rocksalt lanthanum antimonide, (100) facet
functional: r²SCAN
surface energy: 0.5 J/m²

Ti5Si4 (space group P41212), (201) facet
functional: r²SCAN
surface energy: 2.2 J/m²

U2Co3Si (space group P63/mmc), (11-20) facet
functional: r²SCAN
surface energy: 2.4 J/m²

Pd5Si (space group C2/m), (001) facet
functional: r²SCAN
surface energy: 1.6 J/m²